First-principles data

formula & case & functional & remark & thermochemical threshold Eth(0 K) [eV] \\
\hline
gas-phase dissociative ionization e⁻ + ZnMe(NCO) → ZnMe + NCO⁺ + 2 e⁻ & - & B2GP-PLYP-D3(BJ)//ωB97X-D3(BJ) & not checked against measurements & 16.42 \\
gas-phase dissociative electron attachment e⁻ + nOctSH → CH3CH2CH2CH2CH2CH2CH2CH2S + H⁻ & parent molecule: 1-octanethiol & r2SCAN-D4//ωB97X-D3(BJ) & not checked against measurements & 2.86 \\